compound; space group; case; theory; remark; result
Al3Zr; I4/mmm; free-standing 0.71 nm thick (110) film, D023 structure, 5 atomic layers, both faces Al-terminated, 300 K, current along [1-1-1]; PBEsol + non-self-consistent spin-orbit coupling on rescaled r2SCAN geometries; not checked against measurements; "ballistic conductance per unit width G/W 4.46 G₀/nm; area-normalized ballistic conductance 0.490 ×10¹⁵ S/m²; (G_bal/A)/(G_bal/A)_bulk 1.56; relative conductivity σ/σ_bulk (constant-τ approximation, same τ for both) 1.25"
orthorhombic iridium monosilicide; Pnma, No. 62; substrate-free layer, 1.88 nm thick, parallel to the (001) plane, slab of 24 atomic planes cleaved to leave Si 0.89 Å above the underlying Ir plane on each face, conduction along [100] at 300 K; RPBE on rescaled r2SCAN geometries; not checked against measurements; "ballistic conductance per unit width G/W 3.86 G₀/nm; area-normalized ballistic conductance 0.157 ×10¹⁵ S/m²; (G_bal/A)/(G_bal/A)_bulk 0.798; relative conductivity σ/σ_bulk (constant-τ approximation, same τ for both) 0.519"
hexagonal tantalum disilicide; P6222, No. 180; substrate-free layer, 1.2 nm thick, parallel to the (10-10) plane, 17 atomic planes thick, silicon outermost on each side, initially 0.66 Å from the silicon plane beneath, conduction along [1-210] at 300 K; RPBE on rescaled r2SCAN geometries; not checked against measurements; "ballistic conductance per unit width G/W 4.09 G₀/nm; area-normalized ballistic conductance 0.262 ×10¹⁵ S/m²; (G_bal/A)/(G_bal/A)_bulk 0.709; relative conductivity σ/σ_bulk (constant-τ approximation, same τ for both) 0.367"
Ni2Al3; P-3m1; free-standing 0.76 nm thick (10-10) film, 7 atomic layers, both faces Al-terminated, 300 K, current along [1-210]; r2SCAN; not checked against measurements; "ballistic conductance per unit width G/W 4.12 G₀/nm; area-normalized ballistic conductance 0.418 ×10¹⁵ S/m²; (G_bal/A)/(G_bal/A)_bulk 0.736; relative conductivity σ/σ_bulk (constant-τ approximation, same τ for both) 0.580"
trigonal Cu2Al3; P-3m1, No. 164; substrate-free layer, 1.14 nm thick, parallel to the (10-10) plane, 10-atomic-layer slab, Al termination on both surfaces, 300 K, current ∥ [0001]; RPBE on rescaled r2SCAN geometries; not checked against measurements; "ballistic conductance per unit width G/W 5.45 G₀/nm; area-normalized ballistic conductance 0.365 ×10¹⁵ S/m²; (G_bal/A)/(G_bal/A)_bulk 0.595; relative conductivity σ/σ_bulk (constant-τ approximation, same τ for both) 0.350"
tetragonal titanium trialuminide; I4/mmm, No. 139; substrate-free layer, 1.83 nm thick, parallel to the (112) plane, D0_22, 8 atomic layers thick, T = 300 K, transport along [1-10]; PBEsol on rescaled r2SCAN geometries; "not checked against measurements; functionals differ widely on its moments"; "Sharvin conductance per width G_Sh/W at a Fermi-level offset of -0.2 eV 8.93 G₀/nm; Sharvin conductance per width G_Sh/W at a Fermi-level offset of -0.1 eV 7.64 G₀/nm; Sharvin conductance per width G_Sh/W at a Fermi-level offset of +0.1 eV 7.09 G₀/nm; Sharvin conductance per width G_Sh/W at a Fermi-level offset of +0.2 eV 6.57 G₀/nm"
trigonal Pt2Al3; P-3m1, No. 164; substrate-free layer, 1.04 nm thick, parallel to the (0001) plane, slab of 10 atomic planes cleaved to leave Al 0.97 Å above the underlying Pt plane on each face, conduction along [11-20] at 300 K; PBEsol + non-self-consistent spin-orbit coupling on rescaled r2SCAN geometries; not checked against measurements; "Sharvin conductance per width G_Sh/W at a Fermi-level offset of -0.2 eV 7.17 G₀/nm; Sharvin conductance per width G_Sh/W at a Fermi-level offset of -0.1 eV 6.65 G₀/nm; Sharvin conductance per width G_Sh/W at a Fermi-level offset of +0.1 eV 5.56 G₀/nm; Sharvin conductance per width G_Sh/W at a Fermi-level offset of +0.2 eV 5.31 G₀/nm"
cubic PtAl; P213, No. 198; substrate-free layer, 0.73 nm thick, parallel to the (100) plane, thickness: 6 atomic layers, both terminations: Al/Pt, cut 0.92 Å above the next Al/Pt layer, top-face adsorbate: H (ordered, 4.2 atoms/nm²), T: 300 K, current: in-plane <100> axis of lower conductance; PBEsol + non-self-consistent spin-orbit coupling on rescaled r2SCAN geometries; not checked against measurements; "ballistic conductance per unit width G/W 2.86 G₀/nm; area-normalized ballistic conductance 0.303 ×10¹⁵ S/m²; (G_bal/A)/(G_bal/A)_bulk 1.54; relative conductivity σ/σ_bulk (constant-τ approximation, same τ for both) 1.44; fraction of the adsorbate-free film's ballistic conductance along the same lattice direction 0.698"